DFT results

## high-temperature hexagonal CsCuCl3 (P63/mmc)
DFT-PBEsol results
net spin moment: 0.2 μ_B/atom